compound & space group & case & theory & result \\
\hline
Mg2Cd4Se3Te3 & Cm & In on the Mg site (In_Mg) (next to 3 Se and 1 Te), 1 in 6 & r2SCAN & lattice constant a 16.53 Å; lattice constant b 4.485 Å; lattice constant c 10.63 Å; mean distance from the doped site to its 4 nearest neighbours 2.829 Å; change in volume per atom 1.406 % \\
kotulskite (PdTe) & - & Si on the Pd site (Si_Pd), 1 in 16 & r2SCAN & density of states within about 0.4 eV of the Fermi level 0.526 states/eV per atom \\